First-principles data

We ran r2SCAN on W3Te2Se4 in Cm and found that its volume per atom is 23.9 A^3/atom.
When the (210) facet of MgZrRu₂ in Fm3̄m, no. 225 is calculated with r2SCAN, the E_surf is 2.12 J/m².
When the (022̄1) facet of NiCuSb₂ in P3̄m1, no. 164 (NSP calculation) is calculated with r2SCAN, the vacuum work function is 4.62 eV.
When Pr₃IrTe₄ in Cc, no. 9 is calculated with HSE06 (remark: 4f levels left out), the theoretical bandgap is 0.91 eV.
When KPd₁₁Ag₂₄ in Cm, no. 8 is calculated with r2SCAN, the K_0 is 113 GPa.
When SrMgCdP₂ in P2₁/c, no. 14 is calculated with r2SCAN, the net spin moment is 0.00 Bohr magnetons per atom.
When TiV₂MoO₁₀ in P2₁, no. 4 is calculated with r2SCANh, the net spin moment is 0.00 Bohr magnetons per atom.
We ran r2SCAN on Pb₃Sc₄O₁₂ in R3, no. 146 and found that its theoretical bandgap is 1.58 eV.
When NaMg3InTe5 in P213 is calculated with PBEsol, the formation energy is -0.69 eV/atom.
We ran r2SCAN on the (010) facet of CaTi₂O₅ in Pmmn, no. 59 (remark: about 1.5 eV less on a face of like energy) and found that its semi-local DFT electron affinity (EA) is 3.75 eV and its semilocal ionization energy is 7.28 eV.
When the (112̄0) facet of Ta₂Co₃Al in P6₃/mmc, no. 194 is calculated with r2SCAN, the vacuum work function is 4.35 eV.
When BaAg₂TiS₄ in I222, no. 23 is calculated with DD-r2SCANH with spin-orbit coupling, the theoretical bandgap is 1.42 eV.
When Ba₃Ge₄Se in I4/mcm, no. 140 is calculated with r2SCAN+rVV10, the formation energy is -1.10 eV/atom.
We ran PBEsol on Th2HfSnC2 in P63/mmc and found that its rigidity modulus is 58 GPa and its Young's modulus (Y) is 148 GPa.
We ran r2SCAN on Na₄Mg₃CdH₁₂ in P1̄, no. 2 and found that its rigidity modulus is 28 GPa and its Young's modulus (Y) is 69 GPa.
We ran r2SCAN on Ta5V16S40 in P2/m and found that its formation energy is -1.12 eV/atom.
We ran r2SCAN, against HSE06's band edges on P on S's site in Zn2SiS4 in I-4 and found that its donor level below the CBM is 2.80 eV, its dopant acceptor ionisation energy from the valence-band edge is 1.76 eV and its depth of the deepest CTL from the closest band edge is 1.76 eV.
When the (012) facet of Zr₃Ti₂Si₃ in Fmm2, no. 42 is calculated with r2SCAN, the E_surf is 1.94 J/m².
We ran RPBE on the (100) facet of EuPt₄Ge₁₂ in Im3̄, no. 204 and found that its DFT (RPBE) adsorption energy for H* is 0.06 eV, its CH₃ adsorption energy using the revised PBE functional of Hammer, Hansen and Nørskov is 0.59 eV and its difference in adsorption energy (H minus CH₃) calculated with the RPBE functional is -0.53 eV.
We ran r2SCAN on LuMg₂ in Cmcm, no. 63 and found that its calculated density is 5.02 g/cc, its ΔE vs. competing phases is 29 meV per atom, its cohesive energy (E_coh) is 2.60 eV/atom and its DOS at the Fermi level is 0.55 per eV per atom.
When Zr₄As₃ in I4̄3d, no. 220 is calculated with r2SCAN, the rigidity modulus is 65 GPa and the Young's modulus (Y) is 168 GPa.
We ran r2SCAN on ThFeGe₂ in P2₁/m, no. 11 and found that its rigidity modulus is 55 GPa and its Young's modulus (Y) is 141 GPa.
We ran r2SCAN on Pt₄Au₇Cd in P3m1, no. 156 and found that its rigidity modulus is 38 GPa and its Young's modulus (Y) is 105 GPa.
We ran r2SCAN on PtHf₇V₈W₄O₄₈ in P1, no. 1 and found that its K_0 is 42 GPa.